Simulation summary

ScGaO3 in R32, +1.2% isotropic strain within the (0001) plane
functional: PBE
perpendicular strain ε⊥ along the (0001) normal: -1.006 %

Sn4GeS5Se5 in P3m1, -1.5% biaxial strain in the (0001) plane
functional: PBE+D3(BJ)
perpendicular strain ε⊥ along the (0001) normal: 1.522 %

In2AlN3 in P3m1, +2% biaxial strain in the (0001) plane
functional: PBE
perpendicular strain ε⊥ along the (0001) normal: -1.266 %

Mo4Se5Te3 in P3m1, +1.2% isotropic strain within the (0001) plane
functional: PBE+D3(BJ)
perpendicular strain ε⊥ along the (0001) normal: -0.511 %

Hf3SSe5 in R3, -1% isotropic strain within the (0001) plane
functional: r2SCAN+D3(BJ)
perpendicular strain ε⊥ along the (0001) normal: 0.436 %

Ni2AsBi in P-6m2, +0.75% biaxial strain in the (0001) plane
functional: PBEsol
perpendicular strain ε⊥ along the (0001) normal: -1.087 %

Si6CGe5 in P3m1, +3% biaxial strain in the (0001) plane
functional: PBEsol
perpendicular strain ε⊥ along the (0001) normal: -1.203 %

Ta3Mo2CrN6 in P3m1, +0.5% isotropic strain within the (0001) plane
functional: PBEsol
perpendicular strain ε⊥ along the (0001) normal: -0.231 %

Na3LiCl3I in R3m, +2% biaxial strain in the (0001) plane
functional: PBEsol
perpendicular strain ε⊥ along the (0001) normal: -1.647 %

BiNb2SbS4 in P-3m1, +0.5% biaxial strain in the (0001) plane
functional: PBE
perpendicular strain ε⊥ along the (0001) normal: -0.157 %

In4Se3S in P3m1, -1% isotropic strain within the (0001) plane
functional: PBE+D3(BJ)
perpendicular strain ε⊥ along the (0001) normal: 0.664 %

BiFe2AlO6 in R3, -1.6% isotropic strain within the (0001) plane
functional: PBE
perpendicular strain ε⊥ along the (0001) normal: 1.728 %